DFT results

| Compound | Symmetry | Case | Theory | Average distance between the defect N atom and 3 neighboring Mo atoms [Å] |
|---|---|---|---|---|
| 2H-MoS2 | P63/mmc | Cl on S's site next to N on S's site, 2H polytype, at the measured lattice, charge 0, C3v symmetry | DFT-HSE06 | 1.984 |